{"formula": "α-Mg2C3", "case": "+2% biaxial strain in the (001) plane, other dimensions held", "xc": "LMBJ", "theoretical electronic band gap [eV]": 2.29}
{"formula": "Zr2PtNi", "sg": "P21/m", "xc": "MACE-MPA-0 (machine-learned potential)", "cell volume per atom [Å^3/atom]": 18.2}
{"formula": "PbSnMgTe3", "sg": "Imm2", "case": "+1% biaxial strain in the (100) plane", "xc": "HSE06", "lattice parameter a [angstrom]": 4.394, "b-axis length [angstrom]": 6.407, "lattice constant c [angstrom]": 13.43, "theoretical density [g/cm^3]": 6.437, "average nearest-neighbor distance [angstrom]": 3.051, "shortest Sn nearest-neighbour distance [angstrom]": 3.075}
{"formula": "rhombohedral Cu3AuSn6", "sg": "R-3m, rhombohedral", "case": "-3% uniaxial strain along [0001]", "xc": "HISS", "theoretical electronic band gap [eV]": 0.00}
{"formula": "gamma-MoC", "xc": "LDA", "cell volume per atom [Å^3/atom]": 10.0}
{"formula": "orthorhombic Cs2PtBi2", "sg": "Cmcm, orthorhombic", "xc": "revTPSS", "remark": "doubtful", "mh* (harmonic average over directions) [m_e]": 1.288}
{"formula": "orthorhombic AlNbO4", "sg": "Cmcm, orthorhombic", "case": "on the lattice of AlVO4", "xc": "DD-RSH-CAM", "theoretical electronic band gap [eV]": 6.55}
{"formula": "orthorhombic K2CdSi", "sg": "Cmcm, orthorhombic", "xc": "r2SCAN", "G_VRH [GPa]": 10.23, "Young's modulus (Voigt–Reuss–Hill average) [GPa]": 25.89, "isotropic Poisson ratio (VRH)": 0.265, "isotropic aggregate VP [km/s]": 3.417, "polycrystalline transverse sound velocity [km/s]": 1.933}
{"formula": "MgVO3", "sg": "R-3", "case": "spins alternating (10-10) planes", "xc": "LDA", "largest single-site spin moment (m_max) [μB]": 0.673}
{"formula": "TaMoCo5Cu", "sg": "P4/mmm", "xc": "MACE-MPA-0 (machine-learned potential)", "incompressibility [GPa]": 228}
{"formula": "orthorhombic GaAl3P2Sb2", "sg": "Amm2, orthorhombic", "xc": "PBEsol", "electron band mass [m_e]": 0.13}
{"formula": "tetragonal ScAgSe2", "sg": "P-421m, tetragonal", "case": "on the lattice of TmAgSe2", "xc": "PBEsol", "average nearest-neighbor distance [angstrom]": 2.688, "⟨dNN⟩ (Sc site, 6-fold coordination) [angstrom]": 2.824}
{"formula": "cubic Cs2TaBr6", "sg": "Fm-3m, cubic", "xc": "PBEsol", "wavenumber of the lowest-lying optical phonon at the Brillouin zone centre (negative if imaginary) [cm-1]": 39.44}
{"formula": "B3AsSb2", "sg": "Cm", "xc": "HSE06", "theoretical electronic band gap [eV]": 0.00}
{"formula": "tetragonal BaNdV2O5", "sg": "P4/mmm, tetragonal", "case": "on the lattice of BaNdMn2O5", "xc": "PBEsol+SOC", "largest single-site spin moment (m_max) [μB]": 2.921, "maximum absolute local orbital moment [μB]": 1.816}
{"formula": "hexagonal Lu6PdIn2", "sg": "P-62m, hexagonal", "xc": "r2SCAN", "formation energy [eV atom⁻¹]": -0.49}